Formula & Case & Theory & Remark & Result \\
\hline
the gas-phase reaction Ru(C2H5)Cp(CO)2 + cyclo[OSiH2OSiH2OSiH2] → Ru(OSiH2OSiH2OSiH2CH2CH3)Cp(CO)2 & second reactant: a molecular model of a siloxane ring of three Si; surface modeled: silica & PBE0-D3(BJ)//ωB97X-D3(BJ) & not checked against measurements; part of the path wasn't followed, so the barrier may be higher & activation enthalpy at 298 K (from separated reactants, singlet path) 239.3 kJ/mol \\
the gas-phase reaction Al(C2H5)2I → AlH(C2H5)I + C2H4 & - & ωB97M(2)//PBE0-D3(BJ) & the same calculation in ωB97M-V missed its lab check on main-group barriers & activation enthalpy at 298 K (one step) 142.4 kJ/mol \\